Simulation summary

α-cristobalite SiO2(101) with 4.9 single silanols per nm², reaction O-Si(OMe)3* + H2O → O-Si(OH)(OMe)2* + MeOH (co-reactant's ligand exchange; following O-H* + Si(OMe)4 → O-Si(OMe)3* + MeOH; the grafted Si is bonded to one O of the surface), 1.63 nm² cell
functional: transition-state theory on r2SCAN+rVV10
remark: this method missed its lab check on barriers; a higher saddle may lie on the way
log10(r/s⁻¹) per free site from the gas at 1 Torr and 100 °C: -4.4
log10(r/s⁻¹) per free site from the gas at 1 Torr and 200 °C: -3.5
log10(r/s⁻¹) per free site from the gas at 1 Torr and 300 °C: -2.9
log10(r/s⁻¹) per free site from the gas at 1 Torr and 400 °C: -2.5
log10 of the first-order rate constant in s⁻¹ for barrier crossing from the adsorbed state at 100 °C: -3.0
log10 of the first-order rate constant in s⁻¹ for barrier crossing from the adsorbed state at 200 °C: -0.1